Calculated properties

Sc₃IrGe₃ (Pnma, No. 62) by DFT-r2SCAN => Sc 3d PDOS at EF (states/eV/Sc atom) 0.66, Ir 5d PDOS at EF (states/eV/Ir atom) 0.44, Ge 4s PDOS at EF (states/eV/Ge atom) 0.012, Ge 4p PDOS at EF (states/eV/Ge atom) 0.15
GdY₂PdPt₂In₃ (Amm2, No. 38) by DFT-r2SCAN => In 5p PDOS at EF (states/eV/In atom) 0.73
MnPtTe₄ (C2/m, No. 12) by r2SCAN+rVV10 => Mn 3d PDOS at EF (states/eV/Mn atom) 0.27, Pt 5d PDOS at EF (states/eV/Pt atom) 0.15, Te 5s PDOS at EF (states/eV/Te atom) 0.014, Te 5p PDOS at EF (states/eV/Te atom) 0.33
MoAgZn₂ (P4/mmm, No. 123) by DFT-r2SCAN => Mo 4d PDOS at EF (states/eV/Mo atom) 0.67, Ag 4d PDOS at EF (states/eV/Ag atom) 0.025, Zn 3d PDOS at EF (states/eV/Zn atom) 0.010